Computed values

* O₂Zr (100) (space group P4₂/nmc), 9.0 Å film: DFT-PBE (remark: doubtful: it includes the strain energy of another functional's geometry) surface energy σ 1.31 J m⁻² [lab value: O2Zr (tetragonal, P42/nmc): mean surface energy 0.9 J/m² (powder, nanostructure, surface enthalpy, nanocrystalline, area from XRD crystallite size, oxide melt solution calorimetry)]
* CoNiGeSi (space group Pmn21), (010) surface, 5.3 Å film: DFT-PBEsol (remark: doubtful: it includes the strain energy of another functional's geometry) surface energy σ 2.31 J m⁻²
* Cs₂GeI₆ (111) (space group Fm3̄m), 13.1 Å film: MACE-MPA-0+D3(BJ) (machine-learned potential) surface energy σ 0.15 J m⁻²
* C₂NbZr (112̄0) (space group R3̄m), 9.7 Å film: PET-MAD-S 1.6 (machine-learned potential) surface energy σ 3.37 J m⁻²
* GeNiPtSi (100) (space group P2₁), 14.6 Å film: DFT-r2SCAN (remark: doubtful: it includes the strain energy of another functional's geometry) surface energy σ 0.69 J m⁻²
* C₃Hf₂Zr (001) (space group Immm), 5.0 Å film: DFT-PBE surface energy σ 3.68 J m⁻²
* ZnSeO4 (space group P2/c), (001) surface, 4.8 Å film: WC (remark: doubtful: it includes the strain energy of another functional's geometry) surface energy σ 0.03 J m⁻²
* MgO₂Zn (010) (space group Cm), 8.2 Å film: PBE+D3 (remark: doubtful: it includes the strain energy of another functional's geometry) surface energy σ 1.49 J m⁻²
* AlGaN₂ (112̄0) (space group R3m), 6.3 Å film: DFT-PBEsol surface energy σ 2.16 J m⁻²
* CuPSiZr (100) (space group P4/nmm), 3.6 Å film: DFT (LDA) (remark: doubtful: it includes the strain energy of another functional's geometry) surface energy σ 2.06 J m⁻²
* CHfN₂Zr₂ (001) (space group Immm), 4.9 Å film: r²SCAN+rVV10 (remark: doubtful: it includes the strain energy of another functional's geometry) surface energy σ 2.94 J m⁻²
* HfSb₂Zn (112̄0) (space group R3m), 6.8 Å film: PET-OMat-S (machine-learned potential) surface energy σ 0.35 J m⁻²